Calculations on 1L-ZrS2 on polar 1L-Ga2Se3 (α-In2Se3 type) (1×1 on 1×1 cells, the polar layer strained to fit, the polar layer's dipole away from ZrS2, which lies on its sixfold side) with optB86b-vdW (remark: not checked against measurements) yield an electrostatic potential offset of the upper vacuum from the lower vacuum of -1.251 V.

With optB86b-vdW, we obtain for a heterostructure of monolayer PtSe2 on polar monolayer CuGaP2Se6 (√3×√3 on 1×1 cells, rotated by 30°, the polar layer strained to fit, the polar layer's dipole away from PtSe2, which lies on its side without the Cu) (remark: not checked against measurements) an electrostatic potential offset of the upper vacuum from the lower vacuum of -0.451 V.